Computed values

## substitutional Co at the Σ5(310)[001] symmetric tilt grain boundary in fcc Cu, GB coverage of one Co atom per 0.20 nm², uniaxial strain along the GB normal at 0 K with no lateral strain, 40-site bicrystal supercell, shortest dimension 3.6 Å, 12 Å between GBs, zero strain at the solute-free bicrystal length, positive in tension
RPBE results
remark: not fully relaxed; a rearranged structure's, as it has already given way in part
normal stress (at 16.5% strain): 9.0 GPa
normal stress (at 18% strain): 9.1 GPa